Computed values

Calculations on a C–Si defect pair (C_O–Si_Hf) in monoclinic HfO2 (space group #14) (net charge -2, at the O lattice position having 4 Hf atoms 2.14 to 2.25 Å away) with DFT (r2SCAN) (remark: such values missed their lab check, which had only other elements; the frozen core may make Hf's shifts 10 to 20% too large) yield an initial-state Hf 4f binding-energy shift from the perfect crystal (one atom 2.8 Å from the defect's centre) of -1.01 eV, an initial-state Hf 4f binding-energy shift from the perfect crystal (one atom 2.9 Å from the defect's centre, the lower in value of 2 sorts there) of -1.01 eV, an initial-state Hf 4f binding-energy shift from the perfect crystal (one atom 2.9 Å from the defect's centre, the higher in value of 2 sorts there) of -0.66 eV, an initial-state Hf 4f binding-energy shift from the perfect crystal (one atom 3.8 Å from the defect's centre) of -0.03 eV, an initial-state Hf 4f binding-energy shift from the perfect crystal (one atom 3.9 Å from the defect's centre, the lower in value of 2 sorts there) of -0.70 eV and an initial-state Hf 4f binding-energy shift from the perfect crystal (one atom 3.9 Å from the defect's centre, the higher in value of 2 sorts there) of -0.64 eV.